First-principles data

otherwise H-covered Si(001)-2×1, strained by +1.5% in its plane, reaction Cl* + H* → HCl(g) (recombinative desorption) with one atom from each of two neighbouring top atoms that aren't dimerised (SiH-Cl and SiH-H), 2.44 nm² cell; HSE06-D3(BJ)//r²SCAN+rVV10 (remark: r2SCAN+rVV10 missed its lab check on barriers; a lower path may exist); activation barrier: 2.22 eV; activation energy of the reverse reaction starting from the adsorbed products: 1.43 eV
silanol-terminated alpha-cristobalite SiO2 (101) surface, 4.9 OH nm⁻², all single silanols, etch step (*O)3Si(OH) + HF(g) + MeOH(g) → (*O)3SiF + CH3OH(g) + H2O(g) (HF replacing OH, with MeOH as the proton's relay), simulation cell with a 1.63 nm² cross-section parallel to the surface; rev-vdW-DF2//r²SCAN+rVV10 (remark: r2SCAN+rVV10 missed its lab check on barriers); activation energy from the adsorbed state: 0.89 eV; apparent activation barrier relative to the separated reactants: -0.45 eV; Ea,rev (from the adsorbed products): 0.89 eV; overall barrier including desorption (largest rise from any state to a later one): 1.04 eV
a-Al2O3 (7.2 OH/nm²), reaction Ru(C6H6)(chd) → Ru(C6H6)* + chd (with further changes of bonds; Ru(C6H6)(chd) = (benzene)(1,3-cyclohexadiene)ruthenium), cell footprint 1.11 nm²; rev-vdW-DF2//r²SCAN+rVV10 (remark: r2SCAN+rVV10 missed its lab check on barriers; a lower path may exist; crowded by its periodic images; includes a surface proton's move; one patch of a glass that a learned potential made; other bonds change too; the slab has a lower form); activation barrier from the adsorbed state: 2.05 eV
clean Si(001)-2×1 whose outermost atomic layer is Sb, reaction Si (adatom) + Sb (top layer) → Si (top layer) + Sb (adatom) (an adatom's exchange into the top layer), cell cross-section 2.36 nm² parallel to the surface; rev-vdW-DF2//r²SCAN+rVV10 (remark: not checked against measurements); activation barrier: 0.61 eV; reverse activation energy: 0.87 eV